Crystal & Symmetry & Case & Theory & Remark & Result \\
\hline
Ca$_2$Cu$_3$ZnGa$_4$ & P$\bar{4}$m2 & Al on the Ga site (site 3 of 3), substitution level 1/16 & r²SCAN & doubtful: the cells may differ in a second way, such as a distortion that only some of them made, so their differences needn't come from the stated change & lattice parameter a 4.190 Å; c-axis lattice parameter 10.12 Å; average distance from the dopant site to its 5 nearest neighbors 2.510 Å \\
Ca & - & (0001) film, thickness ≈ 13 Å, Sr substituted for the outermost Ca & HSE06 & - & theoretical band gap E$_g$ 0.00 eV \\
Rh9BiP5 & P2 & far pair & CHGNet 0.3.0 (machine-learned potential) & doubtful: it relaxed to a cell whose proportions differ from the given one's by over 8% & defect–defect interaction energy (negative if attractive) 0.286 eV \\
BaSr3Sn2O8 & Amm2 & - & r²SCAN & doubtful: the cell and its end members may not have kept one structure & ΔE$_{mix}$ vs. I4/mmm Ba$_2$SnO$_4$ and I4/mmm Sr$_2$SnO$_4$ 9.021 meV/atom \\
NbSn$_2$S$_4$Se$_2$ & C2/m & sheet, 1-layer & r2SCAN+D3(BJ) & - & ⟨d$_{NN}$⟩ 2.545 Å; z$_{max}$ − z$_{min}$ of the atomic positions 3.170 Å; lattice parameter a 3.597 Å; lattice parameter b 19.63 Å \\
Co6Cu & C2/m & (001) surface, 22.0 Å film & r²SCAN & - & net spin moment 1.59 μ_B/atom \\
Mn$_2$Rh$_3$Ge & P$\bar{3}$m1 & - & r²SCAN & - & net spin moment 1.52 μ_B/atom \\
Pt$_3$CuAl$_2$ & P4/mmm & neutral missing Cu atom, 24-atom supercell, referenced to the pure elements & HSE06 & doubtful: it includes the strain energy of another functional's geometry & defect formation energy 1.09 eV \\
Ti$_6$Co$_5$Cu & Immm & - & MACE-MPA-0 (machine-learned potential) & - & enthalpy of formation -0.33 eV per atom \\
CuGe$_2$As$_3$ & Cm & Se on the As site (next to 2 Cu and 2 Ge), substitution level 1/15 & r²SCAN & - & DOS near E$_F$ (about ±0.4 eV) 0.173 states/eV per atom \\
MgZr3N & Pm-3m & Bi substituting for Zr, 1 in 24 & LDA & - & DOS near E$_F$ (about ±0.4 eV) 0.656 states/eV per atom \\
CuSnSb(110) & F$\bar{4}$3m & film 9.1 angstroms in thickness & TASK & - & work function 4.32 eV \\
RhNaF6 & Fm-3m, cubic & (001) surface plane, 12.5-Å-thick slab & GGA-PBEsol & - & E$_{surf}$ 0.08 J/m² \\
CoPd & - & (10-10) film, roughly 9 Å in thickness, a {211} face of the cubic parent, outermost palladium substituted with iridium & GGA-PBEsol & - & work function 5.10 eV \\
SrScAgTe$_3$(100) & P2$_1$/m & film 16.2 angstroms in thickness & AM05 & doubtful: it includes the strain energy of another functional's geometry & E$_{surf}$ 0.55 J/m² \\
Au8Al & C2/m & neutral C interstitial, 27-atom cell, Au-rich & r²SCAN & doubtful: the cells may differ in a second way, such as a distortion that only some of them made, so their differences needn't come from the stated change & defect formation energy 3.44 eV \\